Calculated properties

Formula & System & Method & Remark & Segregation energy from a substitutional site in bulk Al3Sc (negative if bound) [eV] \\
\hline
silicon substituting for scandium at the Σ3 (112)[1-10] symmetric tilt grain boundary in L1_2 Al3Sc & solute at the most compressed Sc site of the GB, 1 atom per 1.64 nm² & DFT-r2SCAN & not checked against measurements & -0.71 \\